Computed values

We ran r2SCAN+U, scaled to measurement on ordered Mg0.2Cd0.8S (I-4, no. 82) and found that its energy of Mn²⁺'s emission from r2SCAN+U is 2.23 eV. When LiCaLaWO6 (P2_1, no. 4) is calculated with r2SCAN+U, scaled to measurement, the energy of Mn²⁺'s emission from r2SCAN+U is 1.97 eV.